Computed values

At the r²SCAN+rVV10 with HSE06 band edges level, a F substitutional on Se (FSe) in ordered Hg<sub>0.25</sub>Cd<sub>0.75</sub>Se in P-43m shows a transition level above valence band (+1/0) of 1.06 eV and a transition level below conduction band (+1/0) of 0.01 eV.
At the r²SCAN level, a (001)-oriented surface of LaMnN<sub>2</sub> in Pmmn (N-terminated, with La beneath) shows a surface energy of 1.08 J/m2.
According to r²SCAN+U, InMoO4 in P21/c has a calculated least direct gap of 1.37 eV.
At the HSE06 level, a (110)-oriented surface of weberite-type La<sub>3</sub>TaO<sub>7</sub> (terminated by half a plane of O, with O beneath, from the bulk band edges) shows an electron affinity of 1.32 eV.
According to r²SCAN, the (211) surface plane of skutterudite Ru₄PrSb₁₂ (Sb termination above PrRu₂) has a work function of 4.11 eV.
According to r²SCAN, a (011)-oriented surface of orthorhombic BiF<sub>3</sub> (F-terminated, with Bi beneath) has a surface energy of 0.42 J/m2.
According to r²SCAN, a (0001)-oriented surface of SrCu<sub>4</sub>As<sub>2</sub> in R-3m (terminated by half a plane of Sr, with As beneath) has a surface energy of 1.07 J/m2.
At the r²SCAN+rVV10 with HSE06 band edges level, a S vacancy defect (VS) in ordered W<sub>0.25</sub>Mo<sub>0.75</sub>S<sub>2</sub> in P-6m2 (Wyckoff site 2h, x = 1/3, y = 2/3, z = 0.44) shows a transition level above valence band (0/-1) of 0.94 eV and a transition level below conduction band (0/-1) of 0.46 eV.
According to r²SCAN, a (100)-oriented surface of Ca<sub>3</sub>Si<sub>8</sub>P<sub>14</sub> in P2<sub>1</sub>/c (P-terminated, with P, P and 2 Si beneath) has an empty surface states below conduction bottom of 0.14 eV and a tensile surface stress averaged over directions of 1.8 N/m.
At the r²SCAN with HSE06 band edges level, La on the Mg site (LaMg) in double perovskite La<sub>2</sub>MgGeO<sub>6</sub> shows a unpaired electrons (charge +1) of 0.00 and a unpaired electrons (charge 0) of 1.
At the HSE06 level, a P substitutional on C paired with interstitial O (P<sub>C</sub>–O<sub>i</sub>) in 4H-SiC in P6<sub>3</sub>mc (remark: P_C–O_i(+1) is lower with its parts further apart; at or just beyond a band edge in HSE06) shows a transition level above valence band (+3/+1) of -0.01 eV and a transition level below conduction band (+3/+1) of 3.15 eV.
According to r²SCAN with HSE06 band edges, S vacancy in ZnGaAsS in R3m (remark: further charges may be stable) has a zero phonon line (electron capture at charge +2) of 1.29 eV, a relaxation energy (electron capture at charge +2) of 0.68 eV, a mean phonon energy (electron capture at charge +2) of 12 meV, a lower bound on the Huang Rhys factor (electron capture at charge +2) of 55.5, a classical barrier to nonradiative capture (electron capture at charge +2) of 0.14 eV and an emission peak if radiative (electron capture at charge +2) of 0.61 eV.